MACE-MPA-0 (machine-learned potential) predicts that ZnFeTa2 (P4/mmm, no. 123) has a VRH shear modulus G of 48.82 GPa, a polycrystalline Young's modulus (Hill) of 133.4 GPa, a stiffness matrix element C11 of 206.5 GPa, a stiffness matrix element C12 of 135.6 GPa, a stiffness matrix element C13 of 146.5 GPa and a stiffness matrix element C33 of 234.5 GPa.
TPSSh gives AlCd2AgTe4 (I-42m, no. 121) a theoretical E_g (direct) of 1.642 eV.
HSE06 predicts that Zn2Pd4Sc3 (C2/m, no. 12) has an average DOS within approximately ±0.2 eV of the Fermi level of 0.374 states/eV per atom.
r2SCAN gives Sn3SeTe2 (C2/c, no. 15) (biaxially strained by -0.8% in the (001) plane) a volume of 30 Å³ per atom.